DFT results

Within r²SCAN+rVV10, TiCu₂Cs₂GeO₆ [P2/c] is found to have a net moment of 0.00 μB/atom.
GaCoS₃ [P321] was studied in r²SCAN+rVV10, where its net moment equals 0.00 μB/atom.
The (111) surface of HfZn [Cmcm] was studied in PBEsol, where its surface energy equals 1.73 J/m2.
Within r2SCAN, sodium bismuth disulfide [I4₁/amd] is found to have an energy of formation of -0.85 eV/atom.